Calculated properties

According to r2SCAN+rVV10, cubic stannous telluride has a density of 6.45 g/cm³, a cohesive energy Ec of 3.27 eV atom⁻¹ and a N(EF) of 0.002 per eV per atom. In experiments on it, the density is 6.445 g/cm³ (β, cubic) and the cohesive energy is 568 kJ/mol (heats of formation).
According to r²SCAN, A15 Nb3Rh has a formation energy per atom of -0.32 eV atom⁻¹.
At the r²SCAN level, NaTa3O8 (No. 15) shows a theoretical Eg^dir of 4.05 eV.
According to r2SCAN+rVV10, Ti3TaC2 (No. 166) has a formation energy per atom of -0.70 eV atom⁻¹.